Computed values

formula & space group & system & functional & remark & result \\
\hline
In4Si3GeO14 & Pm, no. 6 & - & r2SCAN+rVV10 & doubtful & harmonic average of the effective mass of holes over crystal directions 4.112 m_0 \\
AgIrS2 & R-3m & - & r2SCAN meta-GGA & - & harmonic average of the effective mass of holes over crystal directions 0.668 m_0 \\
TiRh4Pt & F-43m, no. 216 & - & r2SCAN+SOC & - & density of states N(E) averaged over approximately EF ± 0.2 eV 1.383 states/eV per atom \\
Co7Cu & Fm-3m, no. 225 & - & DFT-LDA & - & spin polarization ratio near the Fermi energy -64.40 %; maximum spin magnetic moment on a single atom 1.541 μB \\
Ca2MoO5 & C2, no. 5 & external pressure of 9 GPa & HSE06 hybrid DFT & - & volume 14 Å³/atom \\
MgZnS2 & P-4m2, no. 115 & -1% (001) biaxial strain & DFT (PBEsol) & - & volume 21 Å³/atom \\
BaPd2Cu3 & P6/mmm, no. 191 & - & DFT (PBEsol) & - & intrinsic resistivity at 300 K 11 micro-ohm cm \\
Ag4Sn2S2TeSe3 & P1 & - & r2SCAN meta-GGA & - & E_form -0.3 eV atom⁻¹ \\
MgHg3SeTe3 & R3m, no. 160 & -1.6% (0001) biaxial strain & SOGGA & without LO-TO splitting & ω_max(Γ) 265 cm⁻¹ \\
Li2TiF6 & P-31m, no. 162 & - & DFT (PBEsol) & - & bulk elastic modulus 61 GPa \\
InGaAlN3 & P3m1 & -2% biaxial strain in the (11-20) plane & r2SCAN meta-GGA & - & ΔE vs. the undeformed cell 12.12 meV atom⁻¹; average in-plane stress (tensile positive) -7.659 GPa \\
SnGe & C2/m, no. 12 & - & SCAN & - & density of states N(E) averaged over approximately EF ± 0.2 eV 0.033 states/eV per atom \\